the reaction Ru(cyclo[C(CH(CH3)2)CHCHC(CH2)CHCH])* → Ru* + cyclo[C(CH(CH3)2)CHCHC(CH2)CHCH]* on Ru(0001)
functional: rev-vdW-DF2
remark: this method missed its lab check
activation barrier from the adsorbed reactant: 0.33 eV

the reaction MoO(C2H4)F3* → MoOF3* + C2H4* on Mo(110)
functional: r²SCAN+rVV10//rev-vdW-DF2
remark: the same calculation in rev-vdW-DF2 missed its lab check
activation barrier from the adsorbed reactant: 0.19 eV